Computed values

| Crystal | Symmetry | Case | Theory | Result |
|---|---|---|---|---|
| GeO | Pmn21 | sheet, 1 layer | HSE06 | calculated electronic band gap 3.82 eV |
| Re3SnS4Te4 | R3m | As substituting for Te (next to 2 Re and 1 Sn), 1 in 16 | r2SCAN | cell parameter a 7.062 Å; unit-cell parameter c 20.67 Å; mean dopant–neighbour distance over the 3 closest atoms 2.612 Å; relative change in volume per atom -0.888 % |